monoclinic ZrO2 (P21/c), Cl on O's site, in its lowest form at each charge; HSE06 (remark: the supercell may bias an open shell's anisotropy; not checked against measurements); change in formation energy at a hydrostatic volume change of -1.5% (charge 0): 98 meV; change in formation energy at a hydrostatic volume change of +1.5% (charge 0): -133 meV; change in formation energy at -2% biaxial strain in the (001) plane (charge 0): 522 meV; change in formation energy at +2% biaxial strain in the (001) plane (charge 0): -453 meV; change in formation energy at -1% strain under uniaxial stress along [100] (charge 0): 19 meV; change in formation energy at +1% strain under uniaxial stress along [100] (charge 0): -28 meV
bcc Ta, niobium substitutional; PBEsol (remark: this method missed its lab check); change in formation energy at a hydrostatic volume change of -1.5%: -3 meV; change in formation energy at a hydrostatic volume change of +1.5%: 2 meV; change in formation energy at -2% biaxial strain in the (110) plane: -10 meV; change in formation energy at +2% biaxial strain in the (110) plane: -2 meV; change in formation energy at -1% strain under uniaxial stress along [100]: 0 meV; change in formation energy at +1% strain under uniaxial stress along [100]: 1 meV
o-HfO2 (Pca21, No. 29), hydrogen at an interstitial site, ground-state structure at each charge state q; HSE06 (remark: not checked against measurements); change in formation energy at a hydrostatic volume change of -1.5% (charge +1, Fermi level at the valence band top): 35 meV; change in formation energy at a hydrostatic volume change of +1.5% (charge +1, Fermi level at the valence band top): -41 meV; change in formation energy at -2% biaxial strain in the (001) plane (charge +1, Fermi level at the valence band top): 79 meV; change in formation energy at +2% biaxial strain in the (001) plane (charge +1, Fermi level at the valence band top): -64 meV; change in formation energy at -1% strain under uniaxial stress along [100] (charge +1, Fermi level at the valence band top): 33 meV; change in formation energy at +1% strain under uniaxial stress along [100] (charge +1, Fermi level at the valence band top): -31 meV
Al, beryllium substitutional; PBEsol (remark: this method missed its lab check); change in formation energy at a hydrostatic volume change of -1.5%: -58 meV; change in formation energy at a hydrostatic volume change of +1.5%: 55 meV; change in formation energy at -2% biaxial strain in the (111) plane: -93 meV; change in formation energy at +2% biaxial strain in the (111) plane: 74 meV; change in formation energy at -1% strain under uniaxial stress along [100]: -11 meV; change in formation energy at +1% strain under uniaxial stress along [100]: 11 meV
Si, iron substitutional, ground-state structure at each charge state q; HSE06; change in formation energy at a hydrostatic volume change of -1.5% (charge -1, Fermi level at the valence band top): 28 meV; change in formation energy at a hydrostatic volume change of +1.5% (charge -1, Fermi level at the valence band top): -31 meV; change in formation energy at -2% biaxial strain in the (001) plane in the most favourable orientation (charge -1, Fermi level at the valence band top): -75 meV; change in formation energy at +2% biaxial strain in the (001) plane in the most favourable orientation (charge -1, Fermi level at the valence band top): -240 meV; change in formation energy at -1% strain under uniaxial stress along [110] in the most favourable orientation (charge -1, Fermi level at the valence band top): -67 meV; change in formation energy at +1% strain under uniaxial stress along [110] in the most favourable orientation (charge -1, Fermi level at the valence band top): -55 meV
B20 CoSi (P213, No. 198), vacant silicon site; PBEsol (remark: not checked against measurements); change in formation energy at a hydrostatic volume change of -1.5%: -61 meV; change in formation energy at a hydrostatic volume change of +1.5%: 49 meV; change in formation energy at -2% biaxial strain in the (001) plane: -127 meV; change in formation energy at +2% biaxial strain in the (001) plane: 54 meV; change in formation energy at -1% strain under uniaxial stress along [100]: -20 meV; change in formation energy at +1% strain under uniaxial stress along [100]: 13 meV
MgO, complex formed by hydrogen at an interstitial site and a substitutional nitrogen impurity at the oxygen site, ground-state structure at each charge state q; HSE06 (remark: the supercell may bias an open shell's anisotropy; not checked against measurements); change in formation energy at a hydrostatic volume change of -1.5% (charge +1, Fermi level at the valence band top): 102 meV; change in formation energy at a hydrostatic volume change of +1.5% (charge +1, Fermi level at the valence band top): -100 meV; change in formation energy at -2% biaxial strain in the (001) plane in the most favourable orientation (charge +1, Fermi level at the valence band top): 217 meV; change in formation energy at +2% biaxial strain in the (001) plane in the most favourable orientation (charge +1, Fermi level at the valence band top): -174 meV; change in formation energy at -1% strain under uniaxial stress along [110] in the most favourable orientation (charge +1, Fermi level at the valence band top): 40 meV; change in formation energy at +1% strain under uniaxial stress along [110] in the most favourable orientation (charge +1, Fermi level at the valence band top): -20 meV
quartz-type GeO2, complex formed by a vacant germanium site and a substitutional fluorine impurity at the oxygen site, ground-state structure at each charge state q; HSE06 (remark: the supercell may bias an open shell's anisotropy; not checked against measurements); change in formation energy at a hydrostatic volume change of -1.5% (charge 0): -41 meV; change in formation energy at a hydrostatic volume change of +1.5% (charge 0): 36 meV; change in formation energy at +2% biaxial strain in the (001) plane (charge 0): 142 meV; change in formation energy at -1% strain under uniaxial stress along [100] in the most favourable orientation (charge 0): -121 meV; change in formation energy at +1% strain under uniaxial stress along [100] in the most favourable orientation (charge 0): -22 meV
alpha-quartz SiO2 (P3221), interstitial C, in its lowest form at each charge; HSE06 (remark: not checked against measurements); change in formation energy at a hydrostatic volume change of -1.5% (charge 0): 60 meV; change in formation energy at a hydrostatic volume change of +1.5% (charge 0): -55 meV; change in formation energy at -2% biaxial strain in the (001) plane (charge 0): 158 meV; change in formation energy at +2% biaxial strain in the (001) plane (charge 0): -133 meV; change in formation energy at -1% strain under uniaxial stress along [100] in the most favourable orientation (charge 0): 17 meV; change in formation energy at +1% strain under uniaxial stress along [100] in the most favourable orientation (charge 0): -62 meV
GaN, nickel at an interstitial site, ground-state structure at each charge state q; HSE06 (remark: not checked against measurements); change in formation energy at a hydrostatic volume change of -1.5% (charge 0): 242 meV; change in formation energy at a hydrostatic volume change of +1.5% (charge 0): -238 meV; change in formation energy at -2% biaxial strain in the (001) plane (charge 0): 508 meV; change in formation energy at +2% biaxial strain in the (001) plane (charge 0): -504 meV; change in formation energy at -1% strain under uniaxial stress along [100] in the most favourable orientation (charge 0): 62 meV; change in formation energy at +1% strain under uniaxial stress along [100] in the most favourable orientation (charge 0): -117 meV
CsCl-type RuAl, substitutional tantalum impurity at the aluminum site; PBEsol (remark: not checked against measurements); change in formation energy at a hydrostatic volume change of -1.5%: 104 meV; change in formation energy at a hydrostatic volume change of +1.5%: -96 meV; change in formation energy at -2% biaxial strain in the (001) plane: 170 meV; change in formation energy at +2% biaxial strain in the (001) plane: -108 meV; change in formation energy at -1% strain under uniaxial stress along [100]: 27 meV; change in formation energy at +1% strain under uniaxial stress along [100]: -21 meV
hexagonal La2O3 (P-3m1), Mn on La's site, in its lowest form at each charge; HSE06 (remark: the supercell may bias an open shell's anisotropy; not checked against measurements); change in formation energy at a hydrostatic volume change of -1.5% (charge 0): -52 meV; change in formation energy at a hydrostatic volume change of +1.5% (charge 0): 33 meV; change in formation energy at -2% biaxial strain in the (001) plane (charge 0): -52 meV; change in formation energy at +2% biaxial strain in the (001) plane (charge 0): -86 meV; change in formation energy at -1% strain under uniaxial stress along [100] in the most favourable orientation (charge 0): -23 meV; change in formation energy at +1% strain under uniaxial stress along [100] in the most favourable orientation (charge 0): -46 meV
Cu, zinc substitutional; PBEsol (remark: this method missed its lab check); change in formation energy at a hydrostatic volume change of -1.5%: 29 meV; change in formation energy at a hydrostatic volume change of +1.5%: -28 meV; change in formation energy at -2% biaxial strain in the (111) plane: 44 meV; change in formation energy at +2% biaxial strain in the (111) plane: -55 meV; change in formation energy at -1% strain under uniaxial stress along [100]: 2 meV; change in formation energy at +1% strain under uniaxial stress along [100]: -5 meV
HfZrO4 (Pc, No. 7), substitutional fluorine impurity at the oxygen site, ordered alloy, ground-state structure in each charge state; HSE06 (remark: the supercell may bias an open shell's anisotropy; not checked against measurements); change in formation energy at a hydrostatic volume change of -1.5% (charge 0): 61 meV; change in formation energy at a hydrostatic volume change of +1.5% (charge 0): -57 meV; change in formation energy at +2% biaxial strain in the (001) plane (charge 0): -53 meV; change in formation energy at -1% strain under uniaxial stress along [100] (charge 0): -5 meV; change in formation energy at +1% strain under uniaxial stress along [100] (charge 0): 6 meV
corundum (Al2O3), complex formed by a vacant oxygen site and a substitutional fluorine impurity at the oxygen site, ground-state structure at each charge state q; HSE06 (remark: not checked against measurements); change in formation energy at a hydrostatic volume change of -1.5% (charge +1, Fermi level at the valence band top): 10 meV; change in formation energy at a hydrostatic volume change of +1.5% (charge +1, Fermi level at the valence band top): -18 meV; change in formation energy at -2% biaxial strain in the (001) plane (charge +1, Fermi level at the valence band top): 56 meV; change in formation energy at +2% biaxial strain in the (001) plane (charge +1, Fermi level at the valence band top): 100 meV; change in formation energy at -1% strain under uniaxial stress along [100] in the most favourable orientation (charge +1, Fermi level at the valence band top): -12 meV; change in formation energy at +1% strain under uniaxial stress along [100] in the most favourable orientation (charge +1, Fermi level at the valence band top): 4 meV
B2 NiAl, substitutional beryllium impurity at the aluminum site; PBEsol (remark: not checked against measurements); change in formation energy at a hydrostatic volume change of -1.5%: -88 meV; change in formation energy at a hydrostatic volume change of +1.5%: 84 meV; change in formation energy at -2% biaxial strain in the (001) plane: -100 meV; change in formation energy at +2% biaxial strain in the (001) plane: 63 meV; change in formation energy at -1% strain under uniaxial stress along [100]: -14 meV; change in formation energy at +1% strain under uniaxial stress along [100]: 10 meV